Crystal  Symmetry  System  Method  Carbon-13 contact hyperfine coupling [MHz]  Dipolar part of the ¹³C hyperfine interaction, (A∥ − A_iso)/2 [MHz]  Voronoi spin population of the atom [electrons]
4H-SiC  -  (C_Si–Cᵢ) defect complex, 4H polytype, charge -1, spin 1/2, on the quasi-cubic site of Si, about Cs symmetry, nucleus: C with 1 C at 1.51 Å and 3 Si at 1.83 to 1.94 Å, 1.51 Å from the atom with the most spin  DD-PBE0 on HSE06 geometries  -20.7  2.73  0.028
C  Fd-3m  Co on C's site, charge 0, spin 1/2, about C2v symmetry, nucleus: C with 3 C at 1.48 to 1.52 Å and 1 Co at 1.73 Å, 1.73 Å from the atom with the most spin, mean of 2 alike  PBEsol on HSE06 geometries  12.7  18.3  0.145